Within DFT (r2SCAN), rhombohedral GaAlSb₂ (space group R3m, No. 160) is found to have an ε_∞ (r2SCAN) of 12.28.